With HISS, we obtain for Al1 V5 [No. 65] (under 5 GPa) a lowest optical phonon at the zone centre (negative if imaginary) of 160.3 cm⁻¹.
Calculations on In3 P1 Te4 Zn1 [No. 1] with LDA yield a theoretical smallest direct gap of 0.708 eV.
With r2SCAN, we obtain for Ca1 Hg1 O2 [No. 166] (+4.5% [11$\bar{2}$0] uniaxial strain) a volume of 17.9 Å³ per atom.
With HSE06, we obtain for L21 TiCo$_2$Ge ((110) in-plane biaxial strain of +2%) (remark: doubtful) a theoretical band gap of 0.00 eV.